r2SCAN+D4 predicts that C₅H₅NBrCl (P1̄, #2) has a ΔHf of -0.13 eV per atom.

r2SCAN+U gives iron vanadium oxide (Fe₂V₃O₈) (Cmc2₁, #36) a calculated density of 4.70 g/cm^3 and an energy relative to competing phases of 32 meV/atom.

r2SCAN+rVV10 predicts that EuHO₂ (Pmn2₁, #31) has a maximum atomic magnetic moment μ_max of 5.97 Bohr magnetons, a magnetisation μ0M of 1.52 T and a lowest energy among non-FM spin configurations, referenced to FM of 3 meV per magnetic atom.

r2SCAN gives Li₁₀O₁₅Si₂Ti₃ (Cmc2₁, #36) an average volume per atom of 10.5 Å^3/atom.

r2SCAN gives BrFN₂Sr₄ (R3̄m, #166) a net magnetic moment μ of 0.00 μB/atom.

PBE predicts that thallium aluminum fluoride (Tl₃AlF₆) (P3̄m1, #164) has a net magnetic moment μ of 0.00 μB/atom.

r2SCAN gives cesium indium oxide (CsIn₃O₅) (Pnma, #62) a ΔHf of -1.80 eV per atom.

r2SCAN predicts that LuPd2Pb (Pnma) has a calculated density of 11.89 g/cm^3, an energy relative to competing phases of 128 meV/atom, a cohesion energy of 4.43 eV per atom and a total density of states (TDOS) at EF of 0.33 per eV per atom.

r2SCAN+U predicts that SrNiSi2O6 (I4) has a maximum atomic magnetic moment μ_max of 1.70 Bohr magnetons, a magnetisation μ0M of 0.00 T and a lowest energy among non-FM spin configurations, referenced to FM of -1 meV per magnetic atom.

r2SCAN gives LiSr2BrO6 (Fm-3m) a calculated density of 5.14 g/cm^3 and a cohesion energy of 3.96 eV per atom.

PBE predicts that MgPtSn intermetallic (F4̄3m, #216) has a ΔHf of -0.67 eV per atom.

PBE predicts that CuFeF6 (R-3) has a maximum atomic magnetic moment μ_max of 3.29 Bohr magnetons, a magnetisation μ0M of 0.32 T, an abs((N_↑ − N_↓)/(N_↑ + N_↓)) at EF of 100 % and a lowest energy among non-FM spin configurations, referenced to FM of 94 meV per magnetic atom.